Computed values

r2SCAN+rVV10 run on NH₂ on an initially clean (010) face of NiSi, orthorhombic Pnma cell, shortest axis b, intact molecule, surface coverage 0.89 nm^-2 (remark: the thin slab distorts; the surface is metastable, as it has a lower form) finished: closest bonding distance of adsorbate N to surface Si = 1.71 angstrom, largest adsorption-induced change in N-H bond length = -0.019 angstrom
r2SCAN+rVV10 run on HNMe2 adsorbed on bare CoSi2(111), ending in a Si-Co-Si trilayer, intact molecule, surface coverage 0.91 nm^-2 finished: closest bonding distance of adsorbate N to surface Si = 1.98 angstrom, largest adsorption-induced change in C-N bond length = 0.033 angstrom, largest adsorption-induced change in C-H bond length = -0.012 angstrom, largest adsorption-induced change in N-H bond length = 0.011 angstrom